DFT results

Crystal & Method & Remark & Magnetic moment [μB per atom] \\
\hline
green phase BaTm2CuO5 & r2SCAN & in its own antiferromagnetic order; 4f moments left out & 0.00 \\